compound, symmetry, case, functional, result
IrPtSi, "F4̄3m, #216", -, PBEsol, theoretical density 15.46 g/cc; average nearest-neighbor distance 2.438 Å; a-axis lattice constant 5.630 Å; average Ir-site bond length (4 nearest neighbors) 2.438 Å
NbMoN, "P3m1, #156", -, PBEsol, theoretical density 8.808 g/cc; average nearest-neighbor distance 2.111 Å; a-axis lattice constant 3.082 Å; c lattice constant 4.649 Å; average Mo-site bond length (3 nearest neighbors) 2.096 Å
Li2NbOsSe6, R3, -, LDA, theoretical density 6.671 g/cc; average nearest-neighbor distance 2.463 Å; a-axis lattice constant 6.401 Å; c lattice constant 16.23 Å; average Se-site bond length (3 nearest neighbors) 2.488 Å
Co7Si4, P-6m2, spins alternating (11-20) planes, PBE, theoretical density 6.989 g/cc; average nearest-neighbor distance 2.289 Å